Relaxed structures from a DFT study of interstitial O near the interface of amorphous HfO2 on amorphous In2O3

They can include metastable forms and reference structures, such as a clean host or a free molecule. Learned potentials proposed many of the starting structures, and made any amorphous part.

A periodic cell (Hf40In52O159, charge +1, net moment 1 μB), relaxed in r2SCAN:
251
Lattice="11 0 0 0 11 0 0 0 26.2338" pbc="T T T"
Hf 5.488 5.708 0.078
Hf 7.667 8.196 0.201
O 9.544 7.181 0.266
O 10.893 4.558 0.475
In 1.744 5.622 0.507
O 3.744 6.508 0.462
In 9.746 0.218 0.633
O 0.973 0.86 0.583
O 7.619 1.119 0.773
O 2.614 3.646 0.956
In 5.667 0.302 1.128
O 2.641 9.701 1.074
In 0.65 2.857 1.433
O 3.82 1.2 1.536
O 6.387 7.123 1.5
O 8.628 9.4 1.647
In 3.721 8.092 1.744
In 10.729 8.308 1.847
In 7.9 2.988 1.917
O 5.481 4.705 1.946
O 9.838 1.878 2.021
O 5.706 3.267 2.103
O 1.645 7.256 2.13
In 2.025 0.121 2.447
In 3.688 2.901 2.793
O 0.882 4.724 2.949
O 6.241 0.058 3.03
O 8.102 4.838 2.957
O 5.021 9.221 3.064
O 0.14 10.155 3.073
O 1.664 2.052 3.203
In 7.349 9.341 3.289
In 6.311 6.074 3.421
In 10.002 5.318 3.538
O 4.214 7.007 3.605
O 10.137 7.425 3.718
O 7.806 2.19 3.931
In 2.179 6.255 3.91
In 9.738 1.186 4.009
O 3.3 4.368 4.268
O 7.22 7.672 4.394
O 2.615 10.508 4.532
O 4.418 1.953 4.648
O 10.17 3.231 4.608
In 1.273 3.492 4.736
In 6.314 0.962 4.858
O 8.152 10.608 4.861
In 4.1 8.886 4.95
In 0.736 9.568 5.043
O 2.156 7.954 5.312
O 6.331 5.048 5.371
In 8.157 3.675 5.458
O 1.134 5.484 5.65
In 8.954 7.514 5.576
O 10.68 0.46 5.705
O 9.228 5.474 5.652
In 4.707 3.729 5.793
In 3.171 0.824 6.14
O 5.098 10.609 6.146
O 6.713 2.438 6.375
O 1.792 2.487 6.449
O 10.357 8.839 6.484
O 4.559 7.885 6.741
In 8.99 10.457 6.757
In 10.668 4.955 7.149
In 2.574 6.671 7.058
O 7.58 7.877 7.141
In 5.996 6.317 7.186
O 4.155 5.172 7.255
O 4.175 2.307 7.444
O 9.628 3.091 7.428
In 0.292 1.56 7.563
O 1.867 10.853 7.631
In 5.694 9.328 7.932
In 5.965 1.402 7.999
O 7.365 10.766 8.076
O 1.564 5.005 8.176
O 10.114 0.076 8.441
O 10.087 6.509 8.378
In 2.955 3.579 8.571
O 7.273 5.127 8.587
O 1.702 7.68 8.632
In 0.373 9.242 8.631
O 4.679 10.945 9.034
In 8.25 7.181 9.093
O 5.973 7.623 9.123
In 8.681 3.46 9.346
O 1.494 2.142 9.374
In 2.634 0.326 9.631
O 6.607 2.368 9.706
O 9.536 8.863 9.707
In 0.732 6.044 9.778
O 10.458 4.328 9.921
In 8.596 10.797 10.036
O 4.044 4.19 10.186
In 6.037 4.48 10.205
O 1.329 9.968 10.478
O 9.317 1.79 10.637
O 6.662 9.99 10.819
In 5.546 0.774 10.953
In 0.343 2.879 11.093
O 7.917 7.297 11.199
In 5.689 7.988 11.192
O 7.853 4.263 11.293
O 3.576 7.429 11.255
O 3.573 1.124 11.364
O 1.659 4.744 11.52
O 0.461 7.159 11.481
O 5.739 5.886 11.751
In 9.685 8.262 11.831
In 2.003 8.595 11.897
In 3.654 5.418 11.971
O 9.032 10.277 12.082
In 8.275 2.582 12.432
O 6.748 1.161 12.54
O 0.959 1.599 12.738
In 7.689 5.844 12.754
O 10.231 3.686 12.856
In 0.228 5.509 12.975
In 3.029 2.256 13.066
O 4.462 3.703 13.108
O 5.839 8.683 13.198
In 10.508 0.001 13.324
O 0.215 9.053 13.307
In 7.22 10.238 13.277
O 9.507 6.788 13.42
O 3.14 9.087 13.565
O 9.284 1.579 14.013
O 7.221 3.52 14.155
O 1.61 3.945 14.21
O 3.985 6.097 14.158
O 3.666 1.024 14.607
Hf 0.131 2.666 14.606
O 6.716 6.051 14.572
Hf 4.539 8.107 14.732
O 8.75 9.299 14.69
Hf 5.407 4.343 14.797
O 0.797 6.451 14.754
In 2.263 10.444 14.842
O 0.519 0.561 15.135
Hf 10.464 8.051 15.139
O 6.917 0.375 15.161
Hf 2.449 5.529 15.529
Hf 7.955 2.233 15.608
O 9.701 3.673 15.633
O 1.229 8.84 15.731
O 6.19 8.452 15.85
O 3.605 3.871 15.917
O 3.884 9.77 16.095
Hf 4.944 0.644 16.198
O 5.918 2.631 16.244
O 9.255 6.563 16.267
O 3.369 7.197 16.341
Hf 7.172 6.859 16.432
Hf 8.101 10.103 16.495
O 9.161 0.861 16.58
O 0.907 2.47 16.595
O 5.716 5.382 16.696
O 10.075 9.401 16.888
Hf 9.422 4.766 17.28
Hf 0.112 0.778 17.392
O 1.763 5.078 17.373
Hf 2.307 8.544 17.398
O 8.064 3.257 17.459
O 6.267 10.745 17.479
O 3.683 1.197 17.627
Hf 2.588 3.137 17.64
O 7.851 8.384 17.767
O 1.558 10.438 17.866
Hf 6.261 4.005 17.984
O 0.689 7.508 18.13
O 7.669 5.636 18.223
O 4.416 3.477 18.54
O 10.633 4.466 18.78
Hf 9.939 8.633 18.786
O 8.507 10.399 18.791
O 1.513 1.689 18.944
O 10.101 1.578 19.022
Hf 6.588 9.689 19.114
O 3.176 9.048 19.238
Hf 2.943 0.171 19.375
Hf 1.236 5.843 19.36
O 5.85 7.854 19.401
O 2.148 3.905 19.634
O 3.181 6.27 19.583
O 9.129 7.154 19.851
O 4.982 10.742 19.894
Hf 0.257 2.942 20.118
O 6.17 4.481 20.062
Hf 7.183 6.414 20.169
O 10.529 9.896 20.226
Hf 8.964 0.611 20.401
O 7.229 1.813 20.548
Hf 4.104 3.7 20.504
Hf 4.049 7.668 20.542
O 0.574 7.421 20.657
O 3.676 1.736 20.767
O 7.224 10.265 21.016
O 0.31 4.919 21.176
O 1.94 10.767 21.212
O 9.6 2.502 21.325
O 8.452 5.153 21.271
Hf 5.655 0.794 21.512
O 5.501 6.612 21.527
Hf 0.877 9.101 21.718
Hf 7.483 3.499 21.777
Hf 9.94 6.543 21.802
O 7.848 7.624 21.907
O 1.09 2.472 21.997
O 3.225 4.757 21.982
O 5.403 2.868 22.123
O 2.83 8.043 22.101
O 9.366 0.134 22.348
O 10.044 8.538 22.605
O 4.26 10.955 22.683
Hf 2.492 1.085 22.807
Hf 8.068 9.58 22.842
Hf 1.341 4.457 23.008
O 6.515 4.769 23.188
O 0.65 6.452 23.224
Hf 10.242 1.796 23.276
Hf 6.6 6.796 23.314
O 6.813 0.324 23.435
O 8.255 2.781 23.463
O 6.146 8.82 23.488
Hf 4.496 4.387 23.575
O 0.827 0.597 23.838
O 3.026 2.842 23.782
O 9.185 6.306 23.83
O 1.161 9.02 23.827
O 10.786 3.661 24.021
Hf 2.646 7.313 24.064
O 4.685 6.39 24.152
O 2.515 5.231 24.507
Hf 5.046 10.263 24.452
Hf 10.463 7.888 24.663
O 8.579 8.986 24.745
O 3.145 0.465 24.852
O 3.517 8.946 24.905
O 9.317 1.088 25.015
Hf 7.427 1.828 25.029
In 9.408 4.808 25.275
O 7.001 6.604 25.332
O 5.472 1.187 25.418
O 4.992 3.926 25.491
Hf 1.739 10.17 25.487
O 1.242 7.338 25.628
In 3.585 2.294 25.846
O 7.886 3.646 26.085
O 10.851 9.513 26.215
O 6.076 9.583 26.226

A periodic cell (Hf40In52O159, charge +1, net moment 1 μB), relaxed in r2SCAN:
251
Lattice="11 0 0 0 11 0 0 0 26.2338" pbc="T T T"
Hf 5.411 5.415 0.072
O 10.912 9.641 0.109
O 9.471 7.113 0.15
Hf 7.673 8.118 0.199
O 1.518 1.119 0.327
O 5.806 9.417 0.257
In 9.415 0.094 0.515
O 10.805 4.676 0.687
O 3.82 6.407 0.7
O 7.454 1.144 0.846
O 2.628 3.813 0.906
In 1.651 5.822 0.863
O 2.821 9.952 1.047
In 0.686 2.858 1.159
In 4.114 8.369 1.27
In 5.651 0.263 1.388
O 9.927 1.814 1.601
O 8.634 9.426 1.603
O 3.986 1.51 1.684
O 5.798 4.467 1.745
O 6.725 7.289 1.845
In 8.043 2.939 1.909
In 10.772 8.626 2.054
O 1.528 7.533 2.182
In 2.251 0.343 2.469
In 3.962 3.554 2.545
O 8.28 4.689 3.003
O 1.239 5.068 3.024
O 1.265 2.092 3.077
O 5.809 2.453 3.18
O 0.352 10.339 3.232
O 5.985 10.296 3.233
O 4.17 8.069 3.322
In 7.47 8.738 3.275
In 6.45 5.744 3.41
In 10.168 5.434 3.476
O 9.668 7.532 3.5
In 10.356 1.303 3.714
O 8.329 1.813 3.741
O 4.305 5.314 3.86
In 2.525 6.746 3.897
O 5.92 2.455 4.502
O 3.409 2.863 4.5
O 10.384 3.42 4.46
O 2.852 10.834 4.468
In 6.964 0.532 4.664
In 1.47 3.66 4.68
O 6.983 7.302 4.727
O 8.283 9.865 4.946
In 4.369 9.32 4.974
In 1.073 9.95 5.399
O 2.407 8.274 5.461
In 8.545 3.515 5.552
In 4.702 4.119 5.631
O 6.744 4.712 5.555
O 1.67 5.642 5.622
O 9.593 5.653 5.607
In 9.062 7.692 5.615
O 10.727 0.669 5.692
O 5.26 0.13 5.929
In 3.325 1.226 6.008
O 7.822 1.621 6.379
O 10.534 8.977 6.523
O 1.824 2.784 6.618
In 9.068 10.698 6.734
O 4.869 8.289 6.769
In 6.284 6.536 6.864
In 0 5.173 7.097
O 4.443 5.534 7.118
In 2.876 6.936 7.127
O 4.502 2.619 7.192
O 2.017 0.025 7.288
O 7.843 7.868 7.298
O 9.878 3.311 7.375
In 6.157 1.358 7.649
In 0.364 1.646 7.566
O 1.828 5.146 8.206
O 7.486 10.669 8.209
O 10.273 0.065 8.444
In 5.883 9.274 8.392
In 3.009 3.506 8.476
O 10.365 6.667 8.463
O 7.531 5.081 8.553
In 0.22 8.944 8.621
O 4.678 0.086 8.749
O 1.923 7.79 8.72
In 8.36 7.027 9.171
O 6.038 7.324 9.152
In 8.807 3.489 9.289
In 2.626 0.18 9.428
O 1.597 2.086 9.371
O 6.667 2.362 9.441
O 9.491 8.838 9.807
O 10.597 4.322 9.913
In 0.96 6.001 9.865
In 6.094 4.531 9.998
In 8.745 10.821 10.003
O 4.116 4.079 10.111
O 1.306 9.909 10.363
In 5.583 0.799 10.621
O 9.376 1.797 10.597
O 6.352 9.799 10.575
In 0.397 2.836 11.106
O 3.617 0.866 11.217
O 7.851 4.206 11.229
In 5.651 7.817 11.205
O 7.92 7.2 11.259
O 3.538 7.301 11.27
O 0.453 7.134 11.514
O 1.696 4.706 11.568
O 5.742 5.736 11.754
In 2.002 8.585 11.81
In 9.644 8.223 11.889
In 3.686 5.283 11.956
O 8.835 10.231 12.078
O 6.686 1.106 12.31
In 8.238 2.528 12.355
O 1.063 1.68 12.781
O 10.191 3.662 12.832
In 7.696 5.71 12.769
In 3.146 1.995 12.868
In 0.227 5.482 13.01
O 4.354 3.597 13.145
O 5.757 8.604 13.19
In 6.991 10.238 13.204
O 0.132 9.029 13.333
O 9.487 6.728 13.476
O 3.053 9.009 13.548
In 10.096 10.769 13.685
O 9.199 1.583 13.985
O 7.125 3.419 14.097
O 3.987 6.033 14.208
O 1.428 4.079 14.322
Hf 0.111 2.637 14.539
O 3.634 0.912 14.556
O 6.734 5.931 14.603
Hf 4.452 8.069 14.745
O 8.704 9.321 14.66
Hf 5.332 4.28 14.796
O 0.791 6.507 14.784
In 2.156 10.392 14.774
O 6.819 0.33 15.099
O 0.437 0.526 15.145
Hf 10.419 7.955 15.174
Hf 7.883 2.207 15.589
O 9.614 3.602 15.627
Hf 2.399 5.498 15.554
O 6.151 8.395 15.818
O 1.139 8.852 15.768
O 3.521 3.814 15.934
O 3.791 9.731 16.083
Hf 4.846 0.598 16.186
O 5.843 2.588 16.234
O 9.187 6.51 16.301
Hf 7.093 6.786 16.443
O 3.303 7.19 16.363
O 9.068 0.788 16.544
Hf 7.988 10.04 16.488
O 0.83 2.433 16.587
O 5.622 5.33 16.708
O 9.957 9.328 16.892
Hf 9.349 4.695 17.272
Hf 0.029 0.756 17.387
O 1.693 5.055 17.396
Hf 2.224 8.523 17.41
O 6.182 10.687 17.446
O 7.975 3.205 17.461
O 3.564 1.143 17.599
Hf 2.495 3.103 17.629
O 7.747 8.334 17.785
O 1.437 10.396 17.915
Hf 6.174 3.956 17.993
O 7.586 5.58 18.241
O 0.607 7.479 18.159
O 4.337 3.386 18.546
O 10.548 4.429 18.794
Hf 9.839 8.593 18.794
O 8.404 10.365 18.794
O 1.418 1.657 18.949
O 10.004 1.538 19.024
Hf 6.492 9.659 19.116
O 3.104 9.015 19.26
Hf 2.848 0.136 19.368
Hf 1.151 5.807 19.379
O 5.754 7.827 19.431
O 2.053 3.864 19.636
O 3.1 6.228 19.61
O 4.91 10.765 19.833
O 9.037 7.119 19.877
Hf 0.163 2.906 20.126
O 6.057 4.459 20.072
Hf 7.09 6.39 20.183
O 10.409 9.843 20.255
Hf 8.873 0.568 20.407
O 7.136 1.764 20.533
Hf 4 3.638 20.495
Hf 3.962 7.625 20.571
O 0.488 7.374 20.702
O 3.539 1.674 20.81
O 7.12 10.209 21.045
O 0.21 4.883 21.208
O 1.825 10.713 21.199
O 9.497 2.472 21.33
O 8.336 5.129 21.304
Hf 5.557 0.739 21.505
O 5.433 6.606 21.585
Hf 0.781 9.059 21.741
Hf 7.37 3.454 21.76
Hf 9.828 6.511 21.829
O 3.104 4.686 21.948
O 7.754 7.611 21.933
O 0.963 2.438 22.019
O 5.294 2.811 22.105
O 2.737 7.979 22.134
O 9.265 0.106 22.364
O 9.962 8.511 22.649
O 4.208 10.755 22.601
Hf 2.407 1.021 22.762
Hf 7.996 9.538 22.881
Hf 1.226 4.401 23.042
O 6.407 4.696 23.214
Hf 10.118 1.775 23.287
O 0.477 6.4 23.306
O 6.671 0.287 23.446
O 8.107 2.705 23.43
Hf 6.569 6.699 23.373
Hf 4.353 4.344 23.543
O 6.195 8.73 23.712
O 0.731 0.58 23.842
O 2.89 2.786 23.787
O 8.982 6.31 23.837
O 1.123 8.997 23.86
O 10.68 3.628 24.124
Hf 2.588 7.26 24.092
O 4.62 6.321 24.178
O 2.477 5.202 24.43
Hf 4.993 10.247 24.448
O 3.156 0.36 24.649
Hf 10.433 7.866 24.684
O 8.616 9.112 24.843
O 9.104 1.076 24.986
Hf 7.241 1.883 25.044
O 3.489 8.841 25.033
O 4.945 3.691 25.394
In 9.376 4.896 25.383
O 5.394 1 25.541
O 6.862 6.519 25.486
Hf 1.738 10.207 25.497
O 1.211 7.293 25.658
In 3.413 2.14 25.86
O 7.862 3.626 26.071

A periodic cell (Hf40In52O159, charge +1, net moment 1 μB), relaxed in r2SCAN:
251
Lattice="11 0 0 0 11 0 0 0 26.2338" pbc="T T T"
O 10.94 9.482 0.013
Hf 5.225 5.598 0.087
Hf 7.736 8.239 0.245
O 5.815 9.546 0.213
O 10.878 4.489 0.339
O 9.502 7.24 0.326
O 3.609 6.701 0.409
In 9.813 0.195 0.554
O 1.098 0.826 0.567
O 7.736 0.95 0.692
In 1.587 5.705 0.808
O 2.669 3.712 0.916
O 2.736 9.635 1.156
In 5.797 0.416 1.32
In 0.705 2.842 1.362
In 4.37 8.372 1.472
O 3.863 1.255 1.597
O 8.752 9.551 1.638
O 6.132 2.71 1.723
In 8.238 3.057 1.834
O 6.62 7.75 1.938
O 9.961 1.818 1.956
O 5.336 5.29 1.985
In 10.665 8.455 1.964
O 1.24 7.157 2.375
In 2.127 0.111 2.485
In 3.576 3.044 2.779
O 0.822 4.577 2.75
O 5.703 3.271 2.862
O 8.241 4.823 3.062
O 1.685 2.044 3.212
O 0.227 10.211 3.219
O 5.813 10.423 3.195
In 7.568 9.181 3.334
In 6.481 6.16 3.427
O 4.162 7.664 3.479
In 10.179 5.53 3.638
O 7.862 2.028 3.716
O 9.616 7.597 3.672
In 9.825 1.104 3.959
In 2.358 6.509 4.008
O 3.248 4.558 4.291
O 2.754 10.517 4.549
O 4.376 2.029 4.609
O 10.138 3.167 4.593
In 6.306 0.924 4.654
In 1.222 3.547 4.666
O 6.945 7.772 4.727
O 8.242 10.603 4.794
In 4.347 9.065 5.033
In 8.118 3.702 5.148
In 0.9 9.677 5.229
O 6.321 5.1 5.324
O 0.75 5.581 5.255
O 2.277 7.997 5.553
O 10.749 0.503 5.735
In 4.722 3.805 5.739
O 9.092 5.509 5.708
In 8.884 7.564 5.704
In 3.235 0.936 6.12
O 5.184 10.777 6.134
O 6.768 2.436 6.164
O 1.827 2.612 6.421
O 10.401 8.864 6.512
In 9.055 10.531 6.722
O 4.706 8.069 6.883
In 10.659 5.008 7.059
In 6.103 6.376 7.146
O 4.236 5.295 7.226
In 2.851 6.936 7.319
O 7.642 7.963 7.339
O 4.245 2.438 7.394
O 9.781 3.098 7.482
O 1.916 10.905 7.544
In 0.346 1.604 7.553
In 6.023 1.425 7.817
O 1.616 5.165 7.993
O 7.46 10.854 8.031
In 5.897 9.323 8.258
O 10.16 6.553 8.361
O 10.19 0.061 8.453
In 2.946 3.662 8.477
O 7.367 5.098 8.562
In 0.331 9.213 8.675
O 1.782 7.767 8.842
O 4.677 0.028 8.921
In 8.311 7.079 9.179
O 5.963 7.405 9.191
O 1.555 2.19 9.349
In 8.729 3.428 9.309
In 2.646 0.338 9.579
O 6.639 2.354 9.591
In 0.766 6.019 9.757
O 9.548 8.83 9.77
O 10.481 4.353 9.941
In 8.643 10.781 10.013
O 4.055 4.22 10.113
In 6.061 4.478 10.13
O 6.617 9.864 10.435
O 1.329 10.021 10.494
O 9.369 1.757 10.634
In 5.597 0.726 10.799
In 0.37 2.885 11.084
In 5.723 7.874 11.232
O 3.634 1.039 11.327
O 7.866 4.195 11.253
O 7.938 7.232 11.258
O 3.607 7.376 11.289
O 1.682 4.722 11.498
O 0.478 7.134 11.483
O 5.771 5.781 11.79
In 2.026 8.577 11.842
In 9.696 8.225 11.877
In 3.678 5.352 11.96
O 8.976 10.23 12.091
O 6.788 1.02 12.41
In 8.273 2.514 12.396
O 0.989 1.594 12.72
O 10.233 3.667 12.847
In 7.746 5.723 12.77
In 3.084 2.14 13.015
In 0.262 5.485 12.979
O 4.436 3.647 13.112
O 5.832 8.712 13.165
O 0.207 9.047 13.314
In 10.529 10.998 13.258
O 9.533 6.743 13.447
In 7.245 10.205 13.38
O 3.115 9.046 13.556
O 9.287 1.542 13.99
O 7.207 3.449 14.098
O 1.576 3.965 14.227
O 4.024 6.057 14.172
O 3.673 0.971 14.608
Hf 0.136 2.648 14.597
O 6.784 5.975 14.585
Hf 4.519 8.083 14.726
O 8.744 9.247 14.743
Hf 5.406 4.311 14.788
O 0.826 6.459 14.75
In 2.252 10.399 14.847
O 0.518 0.532 15.106
O 6.925 0.367 15.17
Hf 10.478 8.022 15.154
Hf 2.455 5.501 15.529
Hf 7.966 2.225 15.601
O 9.692 3.65 15.623
O 6.178 8.403 15.819
O 1.227 8.813 15.764
O 3.605 3.836 15.908
O 3.887 9.74 16.092
Hf 4.942 0.613 16.207
O 5.929 2.617 16.23
O 9.282 6.551 16.292
O 3.371 7.18 16.331
Hf 7.181 6.835 16.429
Hf 8.119 10.094 16.532
O 9.165 0.855 16.577
O 0.906 2.43 16.587
O 5.714 5.366 16.689
O 10.099 9.43 16.941
Hf 9.423 4.745 17.283
Hf 0.119 0.722 17.38
O 1.772 5.056 17.372
Hf 2.317 8.501 17.427
O 8.062 3.24 17.456
O 6.264 10.696 17.478
O 3.688 1.165 17.627
Hf 2.589 3.101 17.624
O 7.848 8.362 17.76
O 1.587 10.396 17.87
Hf 6.266 4.001 17.982
O 7.672 5.621 18.238
O 0.689 7.481 18.166
O 4.427 3.44 18.518
O 10.637 4.435 18.773
Hf 9.951 8.607 18.823
O 8.488 10.368 18.807
O 1.521 1.641 18.936
O 10.111 1.52 19.008
Hf 6.579 9.64 19.124
O 3.191 8.997 19.267
Hf 2.946 0.119 19.381
Hf 1.239 5.808 19.378
O 5.842 7.81 19.438
O 2.156 3.862 19.608
O 3.179 6.247 19.606
O 9.092 7.163 19.897
O 4.989 10.714 19.885
Hf 0.267 2.897 20.096
O 6.158 4.463 20.071
Hf 7.163 6.388 20.228
O 10.53 9.864 20.256
Hf 8.966 0.574 20.399
Hf 4.113 3.633 20.478
O 7.229 1.769 20.555
Hf 4.043 7.617 20.609
O 0.552 7.395 20.701
O 3.683 1.676 20.777
O 7.204 10.208 21.042
O 0.326 4.896 21.156
O 1.964 10.693 21.215
O 9.613 2.457 21.294
O 8.462 5.116 21.297
Hf 5.657 0.748 21.512
O 5.522 6.609 21.61
Hf 7.485 3.459 21.785
Hf 9.912 6.53 21.837
Hf 0.891 9.056 21.783
O 3.232 4.696 21.922
O 1.114 2.417 21.958
O 7.832 7.584 21.974
O 5.412 2.836 22.113
O 2.804 7.954 22.167
O 9.35 0.091 22.342
O 10.037 8.512 22.664
O 4.283 10.887 22.697
Hf 2.518 1.042 22.796
Hf 8.068 9.538 22.867
Hf 1.349 4.43 22.975
Hf 10.282 1.728 23.225
O 6.537 4.73 23.231
O 0.512 6.362 23.292
O 8.272 2.727 23.438
O 6.813 0.289 23.457
Hf 4.48 4.357 23.526
Hf 6.642 6.74 23.455
O 6.212 8.777 23.659
O 0.858 0.517 23.789
O 3.039 2.792 23.766
O 10.795 3.595 23.933
O 9.009 6.328 23.904
O 1.174 8.94 23.899
O 4.69 6.351 24.151
Hf 2.658 7.26 24.187
O 2.564 5.192 24.403
Hf 5.065 10.28 24.506
Hf 10.462 7.866 24.73
O 8.614 9.082 24.819
O 3.179 0.438 24.854
O 3.542 8.935 24.938
O 9.396 1.087 24.969
Hf 7.464 1.753 25.023
In 9.432 4.697 25.133
O 4.967 3.841 25.447
O 5.52 1.129 25.494
Hf 1.818 10.12 25.549
O 6.814 6.637 25.617
O 1.191 7.228 25.673
In 3.6 2.236 25.863
O 7.968 3.554 26.031

A periodic cell (Hf40In52O159, charge +1, net moment 1 μB), relaxed in r2SCAN:
251
Lattice="11 0 0 0 11 0 0 0 26.2338" pbc="T T T"
O 10.869 9.472 0.018
Hf 5.404 5.624 0.109
Hf 7.695 8.151 0.214
O 5.843 9.495 0.244
O 9.507 7.165 0.311
O 10.978 4.559 0.443
In 9.799 0.206 0.622
O 1.048 0.783 0.552
In 1.79 5.655 0.589
O 3.739 6.562 0.623
O 7.723 0.875 0.776
O 2.691 3.636 0.985
O 2.686 9.559 1.195
In 0.741 2.808 1.26
O 6.413 4.348 1.33
In 5.739 0.374 1.383
In 4.382 8.358 1.511
O 3.755 1.203 1.553
O 6.386 7.234 1.631
O 8.63 9.368 1.678
O 9.906 1.962 1.868
In 10.627 8.387 1.913
In 7.92 2.873 2.029
O 5.276 4.738 2.208
O 1.455 7.293 2.155
In 2.094 0.142 2.458
O 6.035 2.045 2.675
In 4.038 2.962 2.734
O 1.063 5.122 2.853
O 0.163 10.24 3.084
O 1.432 2.074 3.206
O 8.207 4.718 3.219
O 5.572 10.142 3.183
In 7.476 9.255 3.365
In 6.477 6.031 3.462
O 4.263 7.523 3.487
In 10.128 5.427 3.636
O 10.013 7.531 3.766
In 10.291 1.457 3.887
In 2.43 6.49 3.911
O 8.248 2.008 4.065
O 3.458 4.515 4.181
O 7.188 7.636 4.512
O 2.643 10.596 4.505
In 6.302 1.001 4.578
O 10.451 3.49 4.589
O 4.29 2.017 4.676
In 1.546 3.664 4.681
In 4.219 9.102 4.913
O 7.838 10.496 4.964
In 0.767 9.633 5.069
O 2.22 8.096 5.341
In 8.252 3.665 5.409
O 6.363 5.086 5.413
O 1.254 5.613 5.604
O 10.694 0.52 5.679
O 9.259 5.52 5.709
In 8.947 7.546 5.707
In 4.776 3.753 5.821
In 3.166 0.899 6.164
O 6.662 2.453 6.195
O 5.075 10.73 6.162
O 1.79 2.583 6.435
O 10.336 8.943 6.484
O 4.599 7.957 6.688
In 8.969 10.61 6.668
In 10.74 4.968 7.1
In 2.616 6.772 7.063
O 4.159 5.226 7.249
In 5.996 6.364 7.185
O 7.56 7.915 7.219
O 9.619 3.118 7.362
In 0.304 1.614 7.55
O 4.188 2.372 7.464
O 1.852 10.909 7.605
In 5.984 1.403 7.862
In 5.719 9.353 7.932
O 7.379 10.802 8.075
O 1.58 5.066 8.162
O 10.089 6.536 8.33
O 10.099 0.127 8.401
In 2.956 3.63 8.568
O 7.277 5.16 8.595
O 1.688 7.739 8.629
In 0.334 9.286 8.606
O 4.681 10.981 8.999
In 8.254 7.179 9.115
O 5.92 7.636 9.134
In 8.668 3.475 9.307
O 1.499 2.174 9.362
In 2.636 0.345 9.611
O 6.618 2.394 9.595
O 9.533 8.884 9.714
In 0.704 6.083 9.753
O 10.454 4.337 9.871
In 8.595 10.818 10.008
O 4.041 4.188 10.203
In 6.031 4.496 10.187
O 1.315 10.001 10.463
O 9.312 1.812 10.621
O 6.653 10.001 10.817
In 5.566 0.814 10.864
In 0.332 2.904 11.077
O 7.904 7.312 11.205
In 5.659 7.997 11.19
O 3.589 1.116 11.343
O 7.84 4.272 11.285
O 3.549 7.425 11.258
O 1.637 4.758 11.51
O 0.436 7.172 11.473
O 5.723 5.892 11.751
In 9.666 8.283 11.837
In 1.984 8.611 11.872
In 3.639 5.415 11.974
O 9.015 10.301 12.073
In 8.27 2.595 12.422
O 6.723 1.193 12.495
O 0.953 1.613 12.73
In 7.667 5.853 12.749
O 10.219 3.694 12.848
In 3.037 2.221 13.041
In 0.218 5.52 12.969
O 4.433 3.699 13.118
O 5.819 8.686 13.2
In 7.184 10.263 13.234
In 10.5 0.017 13.304
O 0.197 9.064 13.305
O 9.492 6.793 13.42
O 3.111 9.071 13.562
O 9.269 1.583 14.008
O 7.199 3.503 14.159
O 1.583 3.96 14.22
O 3.969 6.089 14.167
O 3.644 1.009 14.608
Hf 0.119 2.67 14.601
O 6.704 6.033 14.578
Hf 4.519 8.1 14.728
O 8.721 9.285 14.682
Hf 5.389 4.328 14.8
O 0.778 6.452 14.758
In 2.238 10.426 14.842
O 6.891 0.364 15.146
O 0.502 0.557 15.128
Hf 10.434 8.044 15.131
Hf 2.426 5.518 15.531
Hf 7.938 2.22 15.605
O 9.683 3.661 15.639
O 1.197 8.83 15.74
O 3.583 3.859 15.926
O 6.17 8.431 15.857
O 3.863 9.756 16.09
Hf 4.924 0.626 16.194
O 5.9 2.614 16.251
O 9.235 6.549 16.279
O 3.346 7.187 16.346
Hf 7.149 6.837 16.439
Hf 8.072 10.079 16.479
O 9.134 0.836 16.578
O 0.885 2.456 16.601
O 5.699 5.362 16.706
O 10.043 9.382 16.894
Hf 9.404 4.749 17.289
Hf 0.089 0.756 17.382
O 1.744 5.066 17.383
Hf 2.273 8.519 17.402
O 8.046 3.241 17.463
O 6.245 10.717 17.477
O 3.663 1.174 17.628
Hf 2.57 3.121 17.636
O 7.826 8.364 17.774
O 1.535 10.415 17.868
Hf 6.244 3.988 17.992
O 7.65 5.617 18.246
O 0.661 7.489 18.163
O 4.4 3.447 18.545
O 10.613 4.445 18.795
Hf 9.899 8.605 18.79
O 8.476 10.371 18.808
O 1.497 1.661 18.946
O 10.083 1.536 19.024
Hf 6.565 9.657 19.114
O 3.161 9.012 19.237
Hf 2.922 0.14 19.366
Hf 1.217 5.815 19.379
O 5.839 7.818 19.43
O 2.13 3.876 19.637
O 3.167 6.234 19.611
O 9.099 7.138 19.891
O 4.96 10.709 19.898
Hf 0.241 2.907 20.119
O 6.144 4.456 20.08
Hf 7.161 6.378 20.207
O 10.508 9.849 20.238
Hf 8.941 0.577 20.406
Hf 4.083 3.659 20.504
O 7.205 1.768 20.574
Hf 4.034 7.64 20.555
O 0.558 7.377 20.705
O 3.667 1.69 20.778
O 7.182 10.212 21.045
O 0.292 4.882 21.198
O 1.938 10.717 21.21
O 9.588 2.46 21.323
O 8.433 5.116 21.31
Hf 5.624 0.75 21.517
O 5.484 6.598 21.583
Hf 0.854 9.071 21.739
Hf 7.465 3.452 21.812
Hf 9.92 6.506 21.834
O 1.087 2.426 21.987
O 3.198 4.711 21.984
O 7.824 7.588 21.964
O 5.381 2.836 22.133
O 2.814 8.005 22.117
O 9.342 0.078 22.341
O 10.028 8.499 22.655
O 4.262 10.9 22.725
Hf 2.479 1.028 22.808
Hf 8.045 9.538 22.868
Hf 1.328 4.41 23.019
O 6.51 4.723 23.23
Hf 10.244 1.727 23.259
O 0.605 6.398 23.271
Hf 6.592 6.746 23.378
O 6.788 0.257 23.49
O 8.232 2.679 23.462
Hf 4.475 4.345 23.567
O 6.165 8.767 23.641
O 0.831 0.532 23.811
O 3.005 2.784 23.791
O 9.145 6.269 23.89
O 1.165 8.972 23.852
O 10.785 3.583 24.023
Hf 2.642 7.27 24.071
O 4.671 6.341 24.198
O 2.509 5.2 24.505
Hf 5.05 10.269 24.522
Hf 10.465 7.843 24.696
O 8.574 8.983 24.801
O 3.152 0.387 24.888
O 3.536 8.884 24.946
O 9.367 0.981 24.972
Hf 7.481 1.715 25.079
In 9.444 4.718 25.278
O 6.942 6.557 25.434
O 4.91 3.874 25.467
O 5.512 1.118 25.555
O 1.258 7.327 25.648
Hf 1.79 10.046 25.558
In 3.582 2.22 25.844
O 8.086 3.414 26.096
